* Zn2SnO4 (P4122) with Hf on 12.5% of the Zn sites (3.1×10²¹ cm⁻³), periodic array of neutral dopants, site beside 6 O, at the undoped r2SCAN lattice, site symmetry 1, no spin-orbit coupling: HSE06 on r²SCAN geometries (remark: not checked against measurements; another form is close in energy, and other methods may prefer it; one dopant per cell can't show mixed charge states) number of free carriers per dopant in the host's bands 0.00
* diamond (carbon), substitutional platinum atom, N↑ − N↓ equivalent to 0 μB at q = +2 and 1 μB at q = +1: hybrid DFT (HSE06) (remark: such energies were too low in their lab check) vertical emission energy if radiative (electron capture at charge +2) 3.85 eV, vertical photoionization energy (electron release from charge +1) 4.40 eV, vertical emission energy if radiative (hole capture at charge +1) 0.90 eV, vertical photoionization energy (hole release from charge +2) 1.44 eV
* an O vacancy near the interface of GeO2 on Ge(110), 5.2 Å into the amorphous GeO2 from interface 1, at a site bonded to 2 Ge: HISS (remark: one site in one model; the same calculation in HSE06 missed its lab check) effective correlation energy U (charge +1) -1.32 eV
* amorphous indium zinc oxide with an atomic In:Zn ratio of 1:3, O atom (neighbours Zn at 2.05 Å (which has 5 O), In at 2.13 Å (6 O), In at 2.14 Å (6 O), In at 2.28 Å (6 O); 2.55 Å from the defect) at an O vacancy holding one H (charge -1; as H on metal; the missing O was bonded to 1 In and 3 Zn; nearest metals Zn at 1.3 Å, In at 2.0 Å, Zn at 2.1 Å, Zn at 2.3 Å and Zn at 3.1 Å): LAK on r²SCAN geometries (remark: such values missed their lab check; a learned potential made the glass; it may ionize in a larger cell; metals trap two of the electrons, and in HSE06 such forms are almost never as stable as charge +1) quadrupole coupling C_Q of ¹⁷O 2.49 MHz, field-gradient asymmetry η 0.57
* gaseous SnCl(NH2)3, name: triamidochlorotin: binary-encounter-Bethe (BEB) theory on Hartree-Fock orbitals with an ωB97M-V threshold (remark: this method missed its lab check) peak total electron-impact ionization cross section 14.4 Å²
* BN (space group F-43m), Ni on B's site, charge -1, spin 1, about Cs symmetry, nucleus: B with 4 N at 1.51 to 1.59 Å, 2.59 Å from the atom with the most spin, mean of 2 alike: hybrid DFT (HSE06) (remark: in a test radical the isotropic part was over 25% off the all-electron value) principal ¹¹B hyperfine value (smallest in size) 0.60 MHz, principal ¹¹B hyperfine value (middle in size) -2.62 MHz, principal ¹¹B hyperfine value (largest in size) -3.16 MHz, core-polarization part of the isotropic ¹¹B hyperfine coupling 0.25 MHz
* beta-silicon nitride (space group P6$_3$/m), osmium-for-silicon substitution, charge +1, spin 1/2, about Cs symmetry, nucleus: Os with 4 N at 1.84 to 1.96 Å, part of the defect and with the most spin: hybrid DFT (HSE06) (remark: transition-metal guests' couplings missed their lab check; the orbital term is left out, and may be large; the isotropic part lacks core polarization; in a test radical the isotropic part was over 25% off the all-electron value) axial ¹⁸⁹Os hyperfine coupling b (A∥ = a + 2b) -73.3 MHz
* amorphous In-Ga-Zn oxide (In:Ga:Zn = 1:4:1), O atom (bonded to 3 Ga at 1.87 to 2.14 Å), defect-free, quenched sample 6: LAK on r²SCAN geometries (remark: such values missed their lab check; a learned potential made the glass) quadrupole coupling C_Q of ¹⁷O 6.04 MHz
* reaction H2* → 2 H* on Ru(0001) precovered with 1.3 cymene per nm², 1.59 nm² cell, cymene: p-cymene: harmonic transition-state theory on optB88-vdW//rev-vdW-DF2 (remark: the same calculation in rev-vdW-DF2 missed its lab check on clean surfaces' barriers; any barrier to entering the layer is left out) log10 of the reaction probability per collision from the gas (300 °C, if the layer doesn't block it) 0.0
* gaseous B(tBu)Cl2, name: (tert-butyl)dichloroborane: G0W0@ωB97X-D3(BJ)//ωB97X-D3(BJ) binding energy of occupied level 7 (counted from the highest, with levels of like energy grouped) 13.7 eV, binding energy of occupied level 8 (counted from the highest, with levels of like energy grouped) 14.2 eV, binding energy of occupied level 9 (counted from the highest, with levels of like energy grouped) 14.6 eV, binding energy of occupied level 10 (counted from the highest, with levels of like energy grouped) 15.4 eV, binding energy of occupied level 11 (counted from the highest, with levels of like energy grouped) 15.9 eV, binding energy of occupied level 12 (counted from the highest, with levels of like energy grouped) 16.9 eV
* ZB gallium(III) arsenide, vacancy-beryllium pair ($\mathrm{V_{As}}$–$\mathrm{Be_{Ga}}$), q = -1, S = 1/2, approximate Cs symmetry: r²SCAN on HSE06 geometries (remark: this charge is never the stable one) net spin on all the As atoms 0.35 electrons, net spin on all the Be atoms 0.00 electrons, net spin on all the Ga atoms 0.65 electrons
* NbB2 (space group P6/mmm), Zn on Nb's site: PBEsol on r²SCAN geometries (remark: not checked against measurements) solution energy (against bulk Zn and bulk Nb) 3.26 eV
* amorphous gallium zinc oxide with an atomic Ga:Zn ratio of 2:1, O atom (bonded to 3 Ga at 1.86 to 1.91 Å), undefected host, quenched structure no. 7: LAK on r²SCAN geometries (remark: such values missed their lab check; a learned potential made the glass) quadrupole coupling C_Q of ¹⁷O 4.63 MHz
* amorphous In-Ga-Zn oxide (In:Ga:Zn = 1:3:6), Zn atom (neighbours O at 2.01, 2.02, 2.04 and 2.07 Å; H at 1.69 Å; nearest metal Ga at 2.76 Å; 1.69 Å from the defect) at interstitial H (charge -1; as H on metal; nearest metals Zn at 1.7 Å, Ga at 1.7 Å, Zn at 2.5 Å, Zn at 2.9 Å and Zn at 3.1 Å): LAK on r²SCAN geometries (remark: such values missed their lab check; a learned potential made the glass; usually not the lowest form at this charge) quadrupole coupling C_Q of ⁶⁷Zn 12.4 MHz, field-gradient asymmetry η 0.48
* Mo3Si (space group Pm-3n), Pd migration by the interstitial mechanism: DFT (r2SCAN) Bader charge of Pd (in the lowest state) -1.62 e, magnetic moment of Pd (in the lowest state) 0 μB, relaxation volume (in the lowest state) 23.1 Å³, shortest Pd-Si distance (in the lowest state) 2.11 Å, shortest Pd-Mo distance (in the lowest state) 2.48 Å
* Al(C$_2$H$_5$)$_2$F surface species on a Ni$_2$Al$_3$(10$\bar{1}$1) slab with aluminum termination: detailed balance with unit sticking on RPBE//rev-vdW-DF2 (remark: the same calculation in rev-vdW-DF2 missed its lab check on binding energies) log10 of the desorption rate constant in s⁻¹ (200 °C) 7.3, log10 of the desorption rate constant in s⁻¹ (300 °C) 9.1, log10 of the desorption rate constant in s⁻¹ (400 °C) 10.4
* pristine cobalt (0001) substrate, C atom (bonded to 2 H, C and Ga; C-C 1.52 Å, C-Ga 2.00 Å) of intact adsorbed GaEt3, 1.19 nm⁻² coverage: r²SCAN on r²SCAN+rVV10 geometries (remark: at best metastable, as a reacted form is lower) Bader charge of C (ground state) -0.31 e, Bader charge of C (with the core hole, counting its charge) -1.15 e, adsorbate's gain of Bader electrons with the core hole (which overstates the charge transfer) 0.55
* NbN (niobium mononitride) (space group P$\bar{6}$m2), tantalum-for-niobium substitution: RPBE on r²SCAN geometries (remark: not checked against measurements) solution energy (against bulk Ta and bulk Nb) 0.00 eV
* reaction Hf(CH3)2Cp2* + H* → Hf(CH3)Cp2* + CH4* on Si-terminated HfSi(210) (axes b < c < a): rev-vdW-DF2 (remark: this method missed its lab check; the saddle is only one stage's, and another may be higher; DFT didn't follow the whole path) activation barrier from the separately adsorbed reactants 1.51 eV
* ZnInGaO4 (space group R3m), Co on Zn's site, ordered model, neutral, 3 unpaired electrons, 1e20 defects/cm³, averaged over directions: HSE06 (partly with r²SCAN force constants) + T-matrix and Boltzmann transport (remark: the same calculation in r2SCAN missed its lab check; leaves out scattering by the defect's spin or reorientation; the real, disordered material conducts heat much less well) lattice thermal conductivity at 300 K (free paths limited by boundaries to 20 nm) 5.82 W/(m K), lattice thermal conductivity at 300 K (free paths limited by boundaries to 100 nm) 10.6 W/(m K), lattice thermal conductivity at 300 K (free paths limited by boundaries to 1000 nm) 17.7 W/(m K)
* the reaction MoO2(acac)2* → MoO2(CH3C(O)CC(CH3)O)(acac)* + H* on Mo(110) precovered with 3.4 C2H5 per nm², 1.75 nm² cell, acac: acetylacetonate: rev-vdW-DF2 (remark: this method missed its lab check on clean surfaces' barriers) activation barrier from the adsorbed reactant 0.69 eV, energy of the transition state relative to the gas-phase reactant -4.35 eV, energy of the transition state less that on the clean surface, both relative to the gas 1.06 eV
* amorphous In-Ga oxide (In:Ga = 1:2), O atom (neighbours Ga at 1.82 Å (which has 5 O), Ga at 1.89 Å (5 O), Ga at 2.04 Å (5 O)), defect-free, quenched sample 3, 1 eV broadening, energy scale calibrated to ZnO's measured peak: r²SCAN with half a core hole (remark: such values missed their lab check; a learned potential made the glass) onset of the O K-edge absorption (where the cross-section reaches 0.25 Mb) 533.02 eV, centroid of the O K-edge absorption (over 528 to 548 eV) 539.35 eV, peak energy of the O K-edge absorption (1st of 2 peaks) 535.2 eV, peak energy of the O K-edge absorption (2nd of 2 peaks) 537.9 eV
* solid Zr(C12H28N2Si2)2 (C12H28N2Si2 has SMILES C[Si](C)(C)[N-]C1CCCCC1[N-][Si](C)(C)C), crystalline molecular solid of P31 symmetry, 3 formula units per primitive unit cell: rev-vdW-DF2 mean Zr-N bond length 2.077 Å, shortest intermolecular H-H contact 2.07 Å, shortest intermolecular C-H contact 2.89 Å, shortest intermolecular C-C contact 3.63 Å
* amorphous gallium zinc oxide with an atomic Ga:Zn ratio of 1:1, O atom (bonded to 1 Ga and 2 Zn; 3.18 Å from the defect) at an O vacancy holding one H (charge -1; as H on metal; the missing O was bonded to 1 Ga and 2 Zn; nearest metals Ga at 1.7 Å, Zn at 2.0 Å, Zn at 2.3 Å, Zn at 2.8 Å and Ga at 3.6 Å): LAK on r²SCAN geometries (remark: such values missed their lab check; a learned potential made the glass; it may ionize in a larger cell; metals trap two of the electrons) quadrupole coupling C_Q of ¹⁷O 4.57 MHz